Crystal, Functional, Remark, n-type Schottky barrier [eV], p-type Schottky barrier [eV]
MoB₂(011̄2) (R3̄m)/InSe(0001) (P6̄m2) interface, r2SCAN+rVV10 with HSE06 band edges, this method failed a lab check: a barrier's change between two metals on one substrate, -0.11, 1.21
CdS(0001̄) contacted by YAs, r2SCAN with HSE06 band edges, this method failed a lab check: a barrier's change between two contacts on one III–V crystal; this method failed a lab check: a barrier's change between two nitrides or other such compounds on Si or Ge, 1.06, 1.10